charge-compensated La/Si co-doped polar orthorhombic Hf0.5Zr0.5O2 (Pca2_1) with La on 6.25% and Si on 3.12% of cation sites and vacancies on 1.56% of O sites (fully relaxed Zr15Hf14La2SiO63 supercell, one special quasi-random structure) was studied in r²SCAN+rVV10 (remark: not checked against measurements), where its theoretical band gap (counting any defect levels) equals 4.3 eV.